crystal & system & method & remark & result \\
\hline
amorphous In-Zn oxide (In:Zn = 5:1) & In atom (bonded to 6 O; 3.71 Å from the defect) at interstitial H (charge -1; as a hydroxyl; nearest metals Zn at 2.5 Å, In at 2.7 Å, In at 2.9 Å, In at 2.9 Å and In at 3.1 Å) & HSE06 on r2SCAN geometries & such values missed their lab check, which had only other elements; a learned potential made the glass; it may ionize in a larger cell; metals trap two of the electrons, and in HSE06 such forms are almost never as stable as charge +1; includes a lasting rearrangement of the glass & indium-115 quadrupolar coupling C_Q 240 MHz \\
a-In$_2$O$_3$ & In atom (neighbours O at 2.12, 2.23, 2.24, 2.25, 2.45 and 2.52 Å; H at 1.91 Å; nearest metal In at 3.22 Å; 1.91 Å from the defect) at interstitial H (charge -1; as H on metal; nearest metals In at 1.9 Å, In at 2.0 Å, In at 2.8 Å, In at 3.3 Å and In at 3.6 Å) & r²SCAN & such values missed their lab check, which had only other elements; a learned potential made the glass; usually not the lowest form at this charge & indium-115 quadrupolar coupling C_Q 184 MHz; quadrupolar asymmetry 0.76 \\
In-Zn-O in the amorphous phase (In:Zn at. ratio 2:1) & In atom (bonded to 6 O; 3.34 Å from the defect) at an O vacancy (charge +2; the missing O was bonded to 1 In and 3 Zn; nearest metals Zn at 1.9 Å, Zn at 2.3 Å, Zn at 2.4 Å, In at 2.5 Å and In at 3.3 Å) & LAK on r2SCAN geometries & such values missed their lab check, which had only other elements; a learned potential made the glass & indium-115 quadrupolar coupling C_Q 130 MHz \\
In-Ga-O in the amorphous phase (In:Ga at. ratio 2:1) & In atom (bonded to 6 O; 3.85 Å from the defect) at interstitial H (charge +1; as a hydroxyl; nearest metals Ga at 2.3 Å, In at 2.4 Å, Ga at 2.6 Å, In at 3.0 Å and In at 3.4 Å) & HSE06 on r2SCAN geometries & such values missed their lab check, which had only other elements; a learned potential made the glass & indium-115 quadrupolar coupling C_Q -168 MHz \\
a-In–Ga–Zn–O with cation ratio In:Ga:Zn = 3:2:1 & In atom (bonded to 6 O at 2.09 to 2.28 Å), non-defective cell, melt-quench realization 8 & LAK on r2SCAN geometries & such values missed their lab check, which had only other elements; a learned potential made the glass & indium-115 quadrupolar coupling C_Q -194 MHz \\